Formula & Space group & Method & Average volume per atom [A^3/atom] \\
\hline
MgCo2Ge2 & I4/mmm & r2SCAN & 14.7 \\